Calculated properties

[HISS] near-interfacial V_O in Si0.5Ge0.5(001)/SiO2/HfO2 (Si0.5Ge0.5 pseudomorphic to Si), 0.3 Å into the Si0.5Ge0.5 from interface 1, the upper (001) face of Si0.5Ge0.5 against SiO2, total charge 0, reaction: Si-Si + HF → Si-F + H-Si (remark: one path at one site in one model; an end point may not be fully relaxed; more than one step, with one saddle converged; not checked against measurements): relative energy of the transition state (zero: separated neutral site and HF gas molecule) = 1.75 eV